First-principles data

* hydrolytic Si–N scission mediated by aqueous NH$_{3}$ in a Si(NH$_{2}$)$_{2}$F-NHSiH$_{3}$ cluster representing silicon nitride, 3 additional explicit H₂O, etchant at 1 mol L⁻¹, associative reaction path: PBE0-D3(BJ)/SMD//B3LYP-D4 (remark: this method missed its lab check; the change with temperature is unreliable; probably overstates the barrier, as another protonated group would leave first; another path, with a much lower barrier, may be taken instead; ωB97M-V's Si-N barriers are far below those from measured etch rates) decadic logarithm of the Eyring–Polanyi rate per bond in s⁻¹ at 80 °C with etchant at 1 mol dm⁻³ 4.3
* Si–Si bond scission by aqueous HF$_{2}$⁻ in SiH$_{2}$(OH)-Si(SiH$_{3}$)(GeH$_{3}$)$_{2}$ (SiGe cluster model), 3 additional explicit H₂O, etchant at 1 mol L⁻¹, associative reaction path: ωB97M-V/C-PCM//B3LYP-D4 (remark: this method missed its lab check; the change with temperature is unreliable) decadic logarithm of the Eyring–Polanyi rate per bond in s⁻¹ at 80 °C with etchant at 1 mol dm⁻³ 3.0
* F⁻-assisted hydrolysis of the Si–N bond in the silicon nitride cluster model Si(NH$_{2}$)$_{3}$-NHSiH$_{3}$ in aqueous solution, 3 additional explicit H₂O, etchant at 1 mol L⁻¹, associative reaction path: PBE0-D3(BJ)/SMD//B3LYP-D4 (remark: this method missed its lab check; the change with temperature is unreliable; ωB97M-V's Si-N barriers are far below those from measured etch rates) decadic logarithm of the Eyring–Polanyi rate per bond in s⁻¹ at 80 °C with etchant at 1 mol dm⁻³ -0.3
* the aqueous cleavage of the Si-O bond of SiF3-OSO2OH (a cluster model of SiO2 in sulfuric acid) by OH⁻, 3 further explicit waters, etchant at 1 mol/L, associative path: r2SCAN-D4/SMD//B3LYP-D4 (remark: this method missed its lab check; the change with temperature is unreliable) decadic logarithm of the Eyring–Polanyi rate per bond in s⁻¹ at 80 °C with etchant at 1 mol dm⁻³ 10.0
* Si–Si bond scission by aqueous OH⁻ in Si(GeH$_{3}$)$_{2}$(OH)-SiH$_{3}$ (SiGe cluster model), 3 additional explicit H₂O, etchant at 1 mol L⁻¹, associative reaction path: LC-ωPBE-D3(BJ)/SMD//B3LYP-D4 (remark: this method missed its lab check; the change with temperature is unreliable) decadic logarithm of the Eyring–Polanyi rate per bond in s⁻¹ at 80 °C with etchant at 1 mol dm⁻³ 3.4
* aqueous cleavage of the Si-Si bond of SiF-Si at a corner of a ten-atom cage cut from silicon and capped with H, as on a (111) face (a cluster model of silicon) by F⁻, 3 additional explicit H₂O, etchant at 1 mol L⁻¹, associative reaction path: PBE0-D3(BJ)/SMD//B3LYP-D4 (remark: this method missed its lab check; the change with temperature is unreliable; rough, as its top isn't a saddle; B3LYP-D4 and ωB97M-V disagree, so the saddle may be misplaced) decadic logarithm of the Eyring–Polanyi rate per bond in s⁻¹ at 80 °C with etchant at 1 mol dm⁻³ -1.5
* the aqueous cleavage of the Si-Si bond of SiH3-SiH3 (a cluster model of silicon) by NH3, 3 further explicit waters, etchant at 1 mol/L, direct path with no adduct: PBE0-D3(BJ)/SMD//B3LYP-D4 (remark: this method missed its lab check; the change with temperature is unreliable) decadic logarithm of the Eyring–Polanyi rate per bond in s⁻¹ at 80 °C with etchant at 1 mol dm⁻³ -9.6
* wet-etch reaction in which HF in water breaks the Si-Si bond of silicon modeled as a Si(SiH$_{3}$)$_{2}$(OH)-SiH$_{3}$ cluster, no further explicit waters, etchant at 1 mol/L, direct path with no adduct: LC-ωPBE-D3(BJ)/SMD//B3LYP-D4 (remark: this method missed its lab check; the change with temperature is unreliable) decadic logarithm of the Eyring–Polanyi rate per bond in s⁻¹ at 80 °C with etchant at 1 mol dm⁻³ -12.6